DFT results

HSE06 run on ScRhSi3 (scandium rhodium silicide) (Cmmm), (100) facet, 3.9 Å thick film finished: calculated E_gap = 0.0 eV
HSE06 run on FeCr2Se4 (iron chromium selenide) (C2/m), (010) facet, 9.0 Å thick film finished: calculated E_gap = 0.6 eV
HSE06 run on Ni3Bi2Te2 (nickel bismuth telluride) (C2/m) finished: calculated E_gap = 0.0 eV
r²SCAN+D3(BJ) run on BiSb3S3Te3 (Pm), atomically thin sheet, 2 layers thick finished: calculated E_gap = 0.6 eV
HISS run on NbZrNO3 (P2_1), (100) facet, 14.9 Å thick film finished: calculated E_gap = 4.5 eV
HSE06 run on Ba2Nb2O7 (C2/m), (110) surface, 18.6 Å film finished: calculated E_gap = 5.6 eV
optPBE-vdW run on BaSrZn2Sn2 (P-3m1), (11-20) surface, 6.9 Å film finished: calculated E_gap = 0.0 eV
HSE06 run on intermetallic HfTiGa4Al6 (I-42m) finished: calculated E_gap = 0.0 eV
HISS run on CaTi2WO8 (calcium titanium tungsten oxide) (C2/m) finished: calculated E_gap = 4.2 eV
HSE06 run on SrSnO3 (strontium tin oxide) (Cmcm), (110) facet, 6.1 Å thick film finished: calculated E_gap = 3.5 eV; vs experiment: bulk SrSnO3 (Pnma): band gap 3.93 eV
HSE06 run on intermetallic Fe4PtNi (Pmmm), (110) facet, 4.2 Å thick film finished: calculated E_gap = 0.0 eV
r²SCAN run on Sc5YSiSe3S2 (Cm) finished: calculated E_gap = 0.0 eV
HISS run on TaWC2 (tantalum tungsten carbide), thin film exposing the (11-20) face, approximately 7 Å thick, with Mo on the outermost Ta sites finished: calculated E_gap = 0.0 eV
r²SCAN run on Y6CSe5 (C2/m), (010) surface, 5.9 Å film finished: calculated E_gap = 0.0 eV
HSE03 run on intermetallic CoNi2, thin film exposing the (001) face, approximately 10 Å thick, with Si on the outermost Ni sites finished: calculated E_gap = 0.0 eV
HSE06 run on intermetallic BaAg3Sn (I4mm), (100) facet, 5.0 Å thick film finished: calculated E_gap = 0.0 eV